compound  case  theory  surface energy [J/m²]
L21 FeCo2Si(100) slab  terminated by a half layer of FeSi over 2 Co  DFT (r2SCAN)  2.89